Calculated properties

| Crystal | Space group | Functional | Result | measured |
|---|---|---|---|---|
| orthorhombic As$_3$CrY | Pmc2$_1$, no. 26 | r2SCAN | largest local spin moment inside an integration sphere 2.63 μB; ΔE (lowest non-altermagnetic order minus lowest altermagnetic order) -40 meV per magnetic atom | - |
| Ba2RhIr3O12 | C2 | r2SCAN | largest local spin moment inside an integration sphere 0.37 μB | - |
| orthorhombic Mn$_2$NiPd$_6$ | Fmmm, no. 69 | r2SCAN | largest local spin moment inside an integration sphere 4.03 μB | - |
| orthorhombic nickel sulfate | Pmn2$_1$, no. 31 | r2SCAN+U | largest local spin moment inside an integration sphere 1.74 μB; ΔE (lowest non-altermagnetic order minus lowest altermagnetic order) -3.6 meV per magnetic atom | NiSO4 (orthorhombic, Cmcm): ordered moment 2.1 μB (for Ni, 4.2 K) |